When the reaction RuO4 → RuO4* (in which the surface's Si-N bond parts) at a full inhibitor layer of butylamine (bound by BuNH2 → C4H11N*; 1.7 per nm²), less one molecule per cell, on a-Si₃N₄ slab terminated by NH₂ (4.3 nm⁻²) and NH (4.3 nm⁻²) (simulation cell cross-section 1.16 nm²) is calculated with rev-vdW-DF2//r2SCAN+rVV10 (remark: not checked against measurements; its edge-sharing tetrahedra may be unusually reactive; one patch of a glass that a learned potential made; other bonds change too; the slab has a lower form), the energy change of reaction from isolated reactants to adsorbed products is -0.23 eV. When Ta(HBr)NBr₂* → TaNBr₂* + HBr* on TaN(101̄1) (ε phase, N-term.) is calculated with optB88-vdW//rev-vdW-DF2 (remark: this method puts whole depositions too far uphill), the reaction energy for separately adsorbed reactants and products is -0.72 eV. When the reaction BCl* + H* → HCl* + B* on Co(0001) is calculated with r2SCAN+rVV10//rev-vdW-DF2 (remark: not checked against measurements), the reaction energy for separately adsorbed reactants and products is 2.27 eV. We ran r2SCAN+rVV10//rev-vdW-DF2 on the reaction Ti(N(CH3)2)N* + H* → TiN* + HN(CH3)2* on N/Ti-terminated TiN(100) (remark: this method puts whole depositions too far uphill) and found that its reaction energy for separately adsorbed reactants and products is 0.96 eV. When the reaction H* + H* → H2(g) (recombinative desorption) with one atom from each of two neighbouring top atoms that aren't dimerised (SiH-H and SiH-H) on hydrogen-passivated silicon (001) 2×1 surface at −3.0% strain parallel to the surface (periodic surface cell, 2.22 nm²) is calculated with RPBE//r2SCAN+rVV10 (remark: not checked against measurements), the reaction energy to the separated products is -0.18 eV, the energy of reaction to the adsorbed products (desorption not included) is -0.16 eV and the desorption energy E_des (gaseous product) is -0.02 eV. When the reaction cyclo[CH(SiI)CHCHCHCH]* → cyclo[CH(Si)CHCHCHCH]* + I* on Si-terminated hexagonal MoSi2(10-11) is calculated with optB88-vdW//rev-vdW-DF2 (remark: not checked against measurements; the surface itself rearranges), the reaction energy for separately adsorbed reactants and products is -0.48 eV. We ran r2SCAN+rVV10//rev-vdW-DF2 on CNH₂* → NH₂* + C* on Ru(101̄1) (remark: not checked against measurements) and found that its reaction energy for separately adsorbed reactants and products is -0.88 eV. When the reaction [C2H3O2]* + Hf(NMe2)4 → NMe2* + [C2H3O2]Hf(NMe2)3 (Hf(NMe2)4 = tetrakis(dimethylamido)hafnium) at a full inhibitor layer of acetic acid (bound by AcOH + OH* → C2H3O2* + H2O; 3.4 per nm²), less one molecule per cell, on amorphous WO3 with 4.1 OH per nm² (a model of tungsten's native oxide) (1.46 nm² cell) is calculated with optB88-vdW//r2SCAN+rVV10 (remark: not checked against measurements; may be too low, as electrons probably enter the slab's coarsely sampled conduction band; one patch of a glass that a learned potential made), the energy change of reaction from isolated reactants to adsorbed products is -1.90 eV and the net reaction energy with reactants and products at infinite separation is -1.07 eV. We ran ωB97M-V//r2SCAN+rVV10 on the reaction OH* + imidazole → N2C3H3* + H2O on amorphous Al₂O₃ with 7.2 OH/nm² (simulation cell cross-section 1.11 nm²) (remark: not checked against measurements; one patch of a glass that a learned potential made; other bonds change too; the slab has a lower form) and found that its energy change of reaction from isolated reactants to adsorbed products is -0.15 eV, its net reaction energy with reactants and products at infinite separation is 0.84 eV and its desorption energy E_des of the gas-phase product is 0.99 eV. We ran optB88-vdW//rev-vdW-DF2 on *PF₂O → *PFO + *F over Rh(211) (remark: not checked against measurements) and found that its reaction energy for separately adsorbed reactants and products is 0.03 eV. When the surface reaction SiCl₃CH₃_ads → CH₃_ads + SiCl₃_ads on tetragonal WSi₂(112), Si termination is calculated with RPBE//rev-vdW-DF2 (remark: not checked against measurements), the reaction energy for separately adsorbed reactants and products is -1.08 eV. When the CH₃NH* → CH₃N* + H* step on ruthenium/silicon-terminated CsCl-type RuSi(110) is calculated with optB88-vdW//rev-vdW-DF2 (remark: not checked against measurements), the reaction energy for separately adsorbed reactants and products is -0.13 eV.